HSEsol gives the (110) surface plane of WFe₂Al intermetallic [#123] (12.1 Å slab) a density of states within about 0.2 eV of the Fermi level of 0.374 states/eV per atom.
rVV10 gives a two-dimensional (2D) nanosheet of TaWS₄ (tantalum tungsten sulfide) [#59] (3-layer slab) a density of states within about 0.2 eV of the Fermi level of 0.433 states/eV per atom.
LDA gives the (110) surface of WRhPt [I4mm] (5.8 Å film) a density of states within about 0.2 eV of the Fermi level of 1.008 states/eV per atom.
PBEsol gives the (11-20) surface of Mg5Zn [P-6m2] (7.8 Å film) a density of states within about 0.2 eV of the Fermi level of 0.474 states/eV per atom.